Simulation summary

hydroxylated α-quartz SiO₂(0001) surface with a geminal silanol density of 9.7 OH/nm², etch step (*O)2Si(OH)2 + HCl(g) + H2O(g) → (*O)2SiCl(OH) + H2O(g) + H2O(g) (HCl replacing OH, with H2O as the proton's relay), 1.44 nm² surface cell by r²SCAN+rVV10 => ZPE(separated products) − ZPE(separated reactants) 0.03 eV
pristine rutile SnO₂(110), etch step SOCl2(g) → Cl (on 1 Sn) + SOCl (on 1 O and 1 Sn) (SOCl2 breaking its S-Cl bond), 1.29 nm² surface cell by r²SCAN+rVV10 (remark: sensitive to the slab's thickness) => zero-point energy difference, product minus isolated reactants 0.05 eV
β-Si3N4(0001) with 6.0 NH2 and 6.0 NH per nm², reaction Ta-N-H* + Si2Cl6 → Ta-N-Si(SiCl3)Cl2* + HCl (next cycle's ligand exchange; following N-H* + TaCl5 → N-TaCl4* + HCl and then N-TaCl4* + NH3 → N-TaCl3(NH2)* + HCl and then N-TaCl3(NH2)* + NH3 → N-TaCl2(NH2)2* + HCl and then N-TaCl2(NH2)2* + NH3 → N-TaCl(NH2)3* + HCl and then N-TaCl(NH2)3* + NH3 → N-Ta(NH2)4* + HCl; the grafted Ta is bonded to one NH of the surface; SiCl3 = trichlorosilyl), 1.50 nm² cell by r²SCAN+rVV10 (remark: other bonds change too) => ΔE_ZPE of reaction, separated products minus separated reactants -0.12 eV
dimerized Ge(100)-(2×1) with one OH at the same end of every dimer in the row and one H at the opposite end, etch step (*Ge)2(*GeH)Ge(OH) + HBr(g) → (*Ge)2(*GeH)GeBr + H2O(g) (HBr replacing OH), at the Ge initially bonded to O at 1.80 Å and to Ge at 2.44, 2.45 and 2.52 Å, breaking its 1.80 Å bond, 1.28 nm² cell by r²SCAN+rVV10 => zero-point vibrational energy (ZPVE) correction to the reaction energy, with reactants and products at infinite separation 0.07 eV
H-terminated Si₀.₅Ge₀.₅(100)-(2×1) with one H per dimer atom, etch step (*GeH)(*Si)2SiH + F2(g) → (*GeH)(*Si)SiHF + *SiF (F2 breaking the Si-Si back bond), Si site with initial bond lengths Si–H 1.49 Å, Si–Si 2.35 and 2.36 Å, Si–Ge 2.46 Å, cleavage of the 2.36 Å bond, 1.22 nm² surface cell by r²SCAN+rVV10 (remark: one random arrangement of the alloy) => zero-point energy difference, product minus isolated reactants 0.08 eV